First-principles data

Q: What does r²SCAN give for La5Ag (P4/mmm)?
A: The optical reflectivity R at 450 nm is 65 %, the optical reflectivity R at 550 nm is 62 %, the optical reflectivity R at 633 nm is 62 % and the optical reflectivity R at 650 nm is 63 %.

Q: What does r2SCAN shifted to the HSE06 gap give for Y3Si2O6Cl5 (C2/m)?
A: The photon energy at which the direct absorption coefficient reaches 1 μm⁻¹ is 6.40 eV, the calculated optical absorption onset relative to E_g is 0.26 eV, the photon energy at which the direct absorption coefficient reaches 10 μm⁻¹ is 6.71 eV, the absorption coefficient at 589 nm from direct transitions is 0.00 per μm and the maximum theoretical PV efficiency for a 0.5-micrometer-thick absorber (direct absorption only) is 0.0 %.

Task: estimate the r²SCAN result for TaIrGa (P-6m2).
Answer: atomic volume 15.3 Å³/atom

Task: estimate the r²SCAN result for Rb3Ho(BO3)2 (P-3m1).
Answer: effective mass of holes in the a–b plane 1.5 m_0